ordered ZrBr0.5Cl1.5 (R3m, #160) by HSEsol -> V/N 23.2 Å³/atom
MnOsO4 (Cmmm, #65) by r2SCAN -> V/N 10.2 Å³/atom
BaMoO3 (P4/mbm, #127) by r2SCAN+U -> V/N 13.6 Å³/atom
CuAlGeSe4 (I-4, #82) by HSE06 -> V/N 24.1 Å³/atom